DFT results

1. CaBe2P2 (P-3m1, #164), at 300 kelvin: r2SCAN median heat-carrier MFP 31 nm, median heat-carrier speed 3.8 km/s, κ-weighted median phonon relaxation time 8.3 ps
2. BaGaH5 (P21), electrons: r2SCAN+SOC max. power factor/τ (T = 300 K) 8.8 ×10¹⁰ W/(m K² s), max. power factor/τ (T = 600 K) 20 ×10¹⁰ W/(m K² s), max. power factor/τ (T = 900 K) 32 ×10¹⁰ W/(m K² s)
3. barium ditelluride (BaTe2) (I4/mcm, #140): HSE06+SOC undoped thermopower S at 600 K with relaxation time inversely proportional to the DOS 716 uV/K, undoped thermopower S at 900 K with relaxation time inversely proportional to the DOS 507 uV/K
4. In6WO12 (R-3, #148): r2SCAN average linear thermal expansion coefficient at 300 K 6.9 ×10⁻⁶ K⁻¹, average linear CTE (300–1000 K) 8.2 ×10⁻⁶ K⁻¹, fully quasi-harmonic thermal expansion coefficient at 300 K 7.1 ×10⁻⁶ K⁻¹, Gruneisen constant at 300 K 1.35, thermal pressure coefficient γ_V at 300 K 3.5 MPa/K, ΔV_ZP/V_static 0.63 % of volume